r2SCAN gives MgZnO2 (Cm, no. 8) a shortest distance between zinc and a neighbouring atom of 1.967 Å.